Calculated properties

The band of the Hf-O stretch of OH bonded to Hf (mixed with the motion of the slab's own bonds; one mode per cell) at the reacting site after the step O-HfBr3* + H2O → O-HfBr2(OH)* + HBr (earlier: HfBr4 binds at O-H and loses Br as HBr) on α-cristobalite SiO2(101) with 4.9 single silanols per nm² (1.6 nm² cell) was studied in r²SCAN+rVV10 (remark: such values missed their lab check in r2SCAN+rVV10; the product may have lower forms; less sure, as it couples to atoms that were held), where its harmonic wavenumber equals 738 cm-1 and its harmonic wavenumber with D in place of H equals 706 cm-1.